ωB97X-D3(BJ) predicts that the transition state of the gas-phase ligand exchange NiCp2 + AlH3 → NiHCp + AlH2Cp (triplet path, step 1 of 2) has a magnitude of the imaginary frequency of 191 cm-1, a total Hirshfeld charge on the first reactant's atoms of 0.26 e and a net spin population on the first reactant's atoms of 1.98.

ωB97M-V//r2SCAN+rVV10 predicts that the reaction La* + CO(g) → La(CO)* at a top La atom (originally bonded to 8 Cl) on (10-10) LaCl3 surface (1.96 nm² cell) (remark: not checked against measurements) has a reaction energy of the ligand's uptake of -0.49 eV.

HSE06 on r2SCAN geometries predicts that GaAs (F-43m) with Ge replacing 3.7% of the Ga atoms (8.1×10²⁰ cm⁻³) (periodic array of neutral dopants, at the undoped r2SCAN lattice, no spin-orbit coupling) (remark: not checked against measurements) has an energy of the conduction valley at L relative to the band edge (undoped host) of 0.405 eV.

r2SCAN meta-GGA gives an O atom (neighbours Ga at 1.90 Å (which has 4 O), Zn at 1.95 Å (5 O), In at 2.07 Å (4 O); 2.65 Å from the defect) at an O vacancy holding one H (charge +1; as H on metal; the missing O was bonded to 4 In; nearest metals In at 2.2 Å, In at 2.3 Å, In at 2.5 Å, In at 2.5 Å and Ga at 3.5 Å) in InGaZnO4 in a low-density amorphous state at 5.53 g/cm³ (remark: not checked against measurements; a learned potential made the glass; without the cell's charged background, about 0.2 eV higher per unit of positive charge; with the core hole its sign may differ) an initial-state O 1s binding-energy shift (relative to its element's mean in the defect-free film) of 0.56 eV and an initial-state O 1s binding-energy shift (relative to the same atom without the defect) of 0.52 eV.

HSE06 ΔSCF on r2SCAN+rVV10 geometries gives a surface Zn atom (bonded to 3 O, and to N of the adsorbate; 0.7 Å below the adsorbate-free surface's top heavy atom) beside the adsorbed product of the step O-H* + Hf(NMe2)4 → O-Hf(NMe2)3* + HNMe2 on hydroxylated wurtzite ZnO(0001) (5.6 bridging OH/nm²) (coverage 0.92 per nm²) (remark: its lab check passed, but had no case like this; the slab has an unscreened polarization field; the slab's own field lowers the top's lines by roughly 0.2 eV against the substrate's; the product may have lower forms) a core-level Zn 2p3/2 binding-energy shift (relative to the substrate's own line) of 0.08 eV.

HSE06 (relaxed in HSE06) gives interstitial O2 in a-InGaZnO with In:Ga:Zn = 1:1:2 (at a site beside a void where it rests at charge 0 as a triplet O2 molecule, with O bonded to no metal, and O bonded to no metal) (remark: a learned potential made the glass; not checked against measurements, and a related check on crystals missed; one site in one model) an effective correlation energy U of 0.49 eV.

optB88-vdW//rev-vdW-DF2 gives WOI4 adspecies on the Si termination of tetragonal WSi2(112) (remark: the same calculation in rev-vdW-DF2 missed its lab check on binding energies; the surface itself rearranges; some starts fell apart, so it may be short-lived) a harmonic free energy of adsorption at 10 Pa (200 °C) of -2.17 eV, a harmonic free energy of adsorption at 10 Pa (300 °C) of -1.88 eV and a harmonic free energy of adsorption at 10 Pa (400 °C) of -1.59 eV.

r2SCAN meta-GGA predicts that 3C-SiC:Sb (F-43m, [Sb] = 1.8×10²¹ cm⁻³, 3.7% of Si sites) (periodic array of neutral dopants, at the undoped r2SCAN lattice, no spin-orbit coupling) (remark: not checked against measurements) has a Fermi level above the conduction band edge (undoped host with as many electrons in jellium) of 0.712 eV.

vdW-DF2 gives HBr adsorbed on Ir(111)-(2×2)-O with 0.25 ML O in fcc hollows (coverage 0.98 per nm², reacted: split into Br (on Ir) and H (on O), 1 Br-H bond opened) (remark: not checked against measurements; other products may be lower) a reactive adsorption energy from the gas (negative if exothermic) of -0.90 eV.

rev-vdW-DF2 predicts that bond cleavage in Mo(NH2)Cl4* yielding Mo(NH2)Cl3* and Cl* on the Mo/N-terminated (001) facet of β-phase Mo2N has a Mo-Cl distance in the transition state (breaking bond) of 2.97 Å, a magnitude of the transition state's imaginary frequency (rigid slab) of 80 cm-1, a net Bader charge on the adsorbate in the transition state of -1.36 e and a zero-point correction to the forward barrier of -0.01 eV.

PBE0-D3(BJ)//ωB97X-D3(BJ) predicts that the formation of the Sn(NH2)⁺/H⁻ ion pair in electron collisions with free SnH(NH2) molecules (remark: not checked against measurements) has a thermochemical threshold energy at 0 K of 8.65 eV.

optB88-vdW//r2SCAN+rVV10 gives the reaction BuNH2 → C4H10N* + H* (by C-H scission, with the H going to the surface's N; BuNH2 = butylamine) on clean TiN(100) (1.16 nm² cell) (remark: r2SCAN+rVV10 missed its lab check on barriers) an activation barrier (from the adsorbed state) of 1.43 eV and a transition-state energy (relative to the separated reactants) of 0.11 eV.

ωB97M-V/SMD//B3LYP-D4 with no outer waters and a literature proton hydration energy predicts that the ionic dissociation of C7H5NO4 in liquid H2O yielding C7H4NO4⁻ + H⁺ (ligand, in any protonation state: dipicolinate) (remark: this method missed its lab check; the method's mean absolute error on like measurements is 3.0 log units) has a pKa at 25 °C of 1.2 and a standard Gibbs energy of reaction at 25 °C of 6.6 kJ/mol.

r2SCAN+rVV10 on rescaled r2SCAN geometries gives F trapped at a vacancy in Cu (Fm-3m) (F next to 12 Cu) (remark: not checked against measurements) a binding energy of interstitial F to the vacancy (positive if they attract, without zero-point energy) of 2.23 eV.

RPBE//rev-vdW-DF2 gives CHCHCCCHCHCC on the mixed aluminum/iridium-terminated IrAl (110) surface (remark: the same calculation in rev-vdW-DF2 missed its lab check) a formation energy (against CH4(g) and H2(g)) of 12.57 eV.

r2SCAN meta-GGA predicts that interstitial H in amorphous In-Ga-Zn oxide (In:Ga:Zn = 2:2:1) (charge +1, as a hydroxyl whose O is bonded to Zn at 2.02 Å, In at 2.12 Å, with the next O 1.95 Å from H) (remark: a learned potential made the glass; this method's wavenumbers just missed their lab check) has a harmonic O-H stretch wavenumber of 3490 cm-1, a O-H bond length of 0.978 Å and a Bader charge of H of 0.59 e.

r2SCAN meta-GGA gives an O atom (bonded to 1 Ga and 3 Zn; 2.75 Å from the defect) at interstitial H (charge -1; as a hydroxyl; nearest metals Ga at 2.4 Å, Zn at 2.5 Å, Zn at 2.6 Å, Zn at 2.7 Å and Ga at 2.9 Å) in amorphous In-Ga-Zn oxide (In:Ga:Zn = 1:3:6) (remark: not checked against measurements; a learned potential made the glass; metals trap two of the electrons, and in HSE06 such forms are almost never as stable as charge +1; includes a lasting rearrangement of the glass; without the cell's charged background, about 0.2 eV higher per unit of positive charge; with the core hole its sign may differ) an initial-state O 1s binding-energy shift (relative to its element's mean in the defect-free film) of 0.31 eV and an initial-state O 1s binding-energy shift (relative to the same atom without the defect) of -0.24 eV.

r2SCAN+SOC + Boltzmann transport with a constant mean free path gives LaIrGe3 (lanthanum iridium germanide) (#107) (r2SCAN structure) (remark: not checked against measurements) a transverse orbital magnetoresistance Δρ/ρ (averaged over three axes, with field times mean free path at 100 T nm) of 0.82 %, a transverse orbital magnetoresistance Δρ/ρ (averaged over three axes, with field times mean free path at 1000 T nm) of 28 %, a longitudinal orbital magnetoresistance Δρ/ρ (averaged over three axes, with field times mean free path at 100 T nm) of 0.39 % and a longitudinal orbital magnetoresistance Δρ/ρ (averaged over three axes, with field times mean free path at 1000 T nm) of 11 %.

r2SCAN meta-GGA gives interstitial W at the 30° Shockley partial in Si (Fd-3m) (Burgers vector 1/6⟨112⟩, line along ⟨110⟩, glide plane (111), core structure: glide set, with its core atoms paired along the line, one defect per 15.4 Å of line) (remark: this method missed its lab check) a binding energy to the dislocation (positive if they attract, Fermi level 0.14 eV above the valence band) of 0.16 eV and a binding energy to the dislocation (positive if they attract, Fermi level 0.73 eV above the valence band) of 0.11 eV.

transition-state theory on rev-vdW-DF2//r2SCAN+rVV10 predicts that the reaction MoCl5 → MoCl4* + Cl* at a full inhibitor layer of aniline (bound by aniline + OH* → C6H6N* + H2O; 4.2 per nm²) on non-crystalline HfO2 with 6.7 surface OH groups per square nanometer (1.19 nm² cell, gas at 10 Pa) (remark: not checked against measurements; an unconfirmed saddle; one patch of a glass that a learned potential made; the adsorbed precursor is ionized, so this holds only at about one per cell; with estimated vibrations) has a log10 of the rate constant of the reaction from the adsorbed state in s⁻¹ (400 °C) of -4.7.

RPBE//rev-vdW-DF2 gives adsorbed CN on Ru(10-15) (remark: the same calculation in rev-vdW-DF2 missed its lab check) a formation energy (against CH4(g), NH3(g) and H2(g)) of 1.51 eV.

r2SCAN meta-GGA predicts that polar orthorhombic (Pca21) HfO2 with Al on 12.5% of the cation sites, Si on 6.25% of the cation sites and compensating vacancies on 3.12% of the O sites (stress-free, one quasi-random Hf26Al4Si2O62 cell) (remark: not checked against measurements) has a mean optical permittivity of 4.37.

PBEsol on r2SCAN+rVV10 geometries gives a wurtzite GaN(0001) thin-film capacitor with its top and bottom Ni(111) electrodes shorted together (8 cation planes thick, fcc Ni strained to fit the film, abrupt single-domain model) (remark: the same calculation in r2SCAN+rVV10 missed its lab check; includes any change in the interface's bonding) a change in the electron barrier on polarization switching (pointing away from the electrode minus toward it) of -0.48 eV.

PBE0-D3(BJ)//ωB97X-D3(BJ) predicts that the gas-phase dissociative ionization e⁻ + Ru(C2Me2)(CO)4 → Ru(CO)4 + MeC≡CMe⁺ + 2 e⁻ (C2Me2: 2-butyne) (remark: not checked against measurements) has a thermochemical threshold energy at 0 K of 10.22 eV.

r2SCAN on HSE06 geometries predicts that the B_Si–C_N center in beta-silicon nitride (charge -1, spin 1/2, on the N site with 3 Si at a mean 1.73 Å, about Cs symmetry, nucleus: B with 3 N at 1.62 Å and 1 C at 1.64 Å, part of the defect, 1.64 Å from the atom with the most spin) has a quadrupole coupling eQVzz/h of ¹¹B of -1.16 MHz and a net spin on the atom (in its Voronoi cell) of -0.007 electrons.

optB88-vdW//r2SCAN+rVV10 predicts that the reaction Mo(NtBu)2(NMe2)2 → Mo(NtBu)2(NMe2)* + NMe2* (Mo(NtBu)2(NMe2)2 = bis(tert-butylimido)bis(dimethylamido)molybdenum) at a full inhibitor layer of pyridine (bound by pyridine → C5H4N* + ½ H2; 4.6 per nm²) on clean Mo(110) (1.54 nm² cell) (remark: not checked against measurements; from a constrained structure, not a true saddle) has a transition-state energy (relative to the separated reactants) of 3.57 eV, an activation barrier (from the adsorbed state) of 4.55 eV and a shift of the transition-state energy by the inhibitor (inhibited less uninhibited surface, each at its best site) of 7.59 eV.

r2SCAN+rVV10 on rev-vdW-DF2 geometries gives one Y atom on suspended single-layer 1H-TaS2 containing one Ta vacancy (remark: not checked against measurements; a trap on the path costs more to leave; leaving the opening costs more; noisy, as this method makes the sheet falsely magnetic) a barrier to pass through the sheet from where it lands of 0.10 eV.

HSE06 ΔSCF on r2SCAN geometries gives Cu_i in 4H-silicon carbide (4H polytype, charge +1, atom: Si with 4 C at 1.85 to 1.99 Å and 1 Cu at 2.30 Å, 2.3 Å from the defect) (remark: such values missed their lab check; the frozen core may make Si's shifts 10 to 20% too large) a core-level Si 2p binding-energy shift (relative to the same site in the perfect crystal) of 0.71 eV and a core-level Si 2p binding-energy shift (relative to the mean over Si's sites in the perfect crystal) of 0.69 eV.

r2SCAN on HSE06 geometries gives the N_O–Vac_O center in rutile tin dioxide (charge +2, spin 1/2, about C2v symmetry, nucleus: Sn with 5 O at 2.03 to 2.06 Å and 1 N at 2.25 Å, 2.25 Å from the atom with the most spin) (remark: the isotropic part lacks core polarization) an isotropic ¹¹⁹Sn hyperfine coupling a of 137 MHz and an axial ¹¹⁹Sn hyperfine coupling b (A∥ = a + 2b) of 6.58 MHz.

HSE06 on r2SCAN geometries predicts that a Zn atom (neighbours O at 1.93, 1.95, 1.95 and 2.29 Å; H at 1.75 Å; nearest metal Ga at 2.88 Å; 1.75 Å from the defect) at interstitial H (charge 0; as H on metal; nearest metals Zn at 1.8 Å, Ga at 2.2 Å, In at 2.5 Å, Ga at 3.2 Å and Ga at 3.4 Å) in amorphous phase of In-Ga-Zn-O with 2:3:1 cation stoichiometry (remark: a learned potential made the glass; the structure isn't a minimum in HSE06; the isotropic part lacks core polarization; this form is never the stable one in HSE06) has an isotropic ⁶⁷Zn hyperfine coupling of -35.2 MHz, a principal ⁶⁷Zn hyperfine value (smallest in size) of -23.3 MHz, a principal ⁶⁷Zn hyperfine value (middle in size) of -38.1 MHz and a principal ⁶⁷Zn hyperfine value (largest in size) of -44.1 MHz.

r2SCAN meta-GGA gives the Σ51 (117)[1-10] symmetric tilt grain boundary in rock-salt ZrN a radius of the largest interstitial hole, to the nearest nucleus of 2.39 Å.

ωB97M-V//ωB97X-D3(BJ) predicts that the gas-phase dissociative electron attachment e⁻ + HNsBu2 → CH3CH2CH(CH3)NHC(CH3)CH2CH3⁻ + H (parent molecule: di-sec-butylamine) (remark: not checked against measurements) has a thermochemical threshold energy at 0 K of 3.83 eV.